r²SCAN gives the (041) surface of Sr₃Pd₂Bi₃ (Cmcm) a specific surface energy of 0.56 J m⁻².

r²SCAN+rVV10 gives HfZrAu2Ga2 (P-6m2) a formation energy from the elements of -0.65 eV per atom.

r²SCAN gives a neutral vanadium vacancy defect in Mg₃V₂O₈ (Cmce) a change in total cell magnetization due to one vacancy of 1 μ_B.

the single-layer tool (HSE06, on r²SCAN+D4's structure) predicts that AsSe₂ (C2) has a free-standing single-layer band gap calculated with the HSE06 hybrid functional of 2.56 eV.

HSE gives NaPF₆ (Fm3̄m) a calculated band-gap energy of 9.92 eV.

r²SCAN gives Ag₂AuBr₆ (P1̄) a D_calc of 5.17 g/cm³, an energy relative to competing phases of 37 meV atom⁻¹ and a crystal binding energy relative to isolated atoms of 2.19 eV per atom.

r²SCAN+rVV10 gives the (001) surface of FeAsS (P2₁/c) (no spin) an E_vac − E_F of 5.05 eV.

r²SCAN+rVV10 predicts that AgHg₇As₁₆ (P1) has a net magnetic moment μ of 0.00 μB per atom.

r²SCAN gives FeNi₃Be₂ (P4/mmm) a net magnetic moment μ of 0.61 μB per atom.

r²SCAN predicts that the (110) surface of LiPdCu (P4mm) has an E_vac − E_F of 3.95 eV.

r²SCAN gives Y15Ge16VO56 (Cm) a D_calc of 5.90 g/cm³, an energy relative to competing phases of 7 meV atom⁻¹ and a crystal binding energy relative to isolated atoms of 6.08 eV per atom.

r²SCAN predicts that Sc₃Sn₇ (Cmmm) has a net magnetic moment μ of 0.00 μB per atom.

G0W0 with the Bethe-Salpeter equation (from r²SCAN) predicts that SbB₃O₆ (C2) (remark: estimated for the indirect exciton, with the direct one at 6.02 eV) has a calculated optical gap E_opt from G_0W_0 plus the Bethe-Salpeter equation of 5.45 eV.

r²SCAN predicts that the (001) surface of Hf2Ni2Pd (I4/mmm) (no spin) has a specific surface energy of 1.89 J m⁻².

r²SCAN predicts that the (11-20) surface of Nb3AsTe3 (P63/m) has a specific surface energy of 0.91 J m⁻².

a hydrogen-like model (on r²SCAN+rVV10's band mass) gives gallium in an interstitial position in ordered Mg₀.₂₅Hg₀.₅Cd₀.₂₅S (I4̄2m) (remark: a hydrogen-like estimate) a donor ionization energy ΔE_D from the conduction band edge of 0.01 eV and a deepest defect transition level, from the nearer of the VBM and CBM of 0.11 eV.

HSE06+D3 gives BiAlS₃ (Ama2) a calculated direct band gap of 2.77 eV, a calculated band gap including spin-orbit coupling of 2.03 eV, a D_calc of 4.53 g/cm³ and an energy relative to competing phases of 90 meV atom⁻¹.

r²SCAN+rVV10 predicts that orthorhombic CuGeO₃ has a net magnetic moment μ of 0.00 μB per atom.

r²SCAN+rVV10 gives AgCu16Hg8Si7Te24S8 (Cm) a net magnetic moment μ of 0.00 μB per atom.

r²SCAN predicts that Fe₃Pd₂ (I4/mmm) has a formation energy from the elements of -0.08 eV per atom.

r²SCAN gives Zr₃NiO (Cmcm) a formation energy from the elements of -1.40 eV per atom.

HSE predicts that Mg₃Ga₂O₆ (Pmc2₁) has a calculated direct band gap of 4.82 eV.

r²SCAN0 gives Be₃₅MoO₃₆ (P3m1) a volume of 7.0 Å3/atom.

r²SCAN+rVV10 predicts that the (0001) surface of Cs₂NaSb (P6₃/mmc) has a specific surface energy of 0.15 J m⁻².